Calculated properties

reactant complex of the gas-phase oxidative addition Ir(Me-amd)(CO)2 + N2H4 → Ir(Me-amd)(NH2)2(CO)2, singlet; Me-amd: N,N'-dimethylacetamidinate
functional: ωB97X-D3(BJ)
N-N distance (bond that the reaction breaks): 1.43 Å
N-N Mayer bond order (bond that the reaction breaks): 1.08
Ir-N distance (shorter bond that the reaction forms): 3.63 Å
Ir-N Mayer bond order (shorter bond that the reaction forms): 0.00
Ir-N distance (longer bond that the reaction forms): 4.18 Å
Ir-N Mayer bond order (longer bond that the reaction forms): 0.00